When a 2D sheet of bulk Janus 2H-MoSSe (4 layers) is calculated with r2SCAN+D3(BJ) (remark: doubtful), the workfunction is 6.03 eV.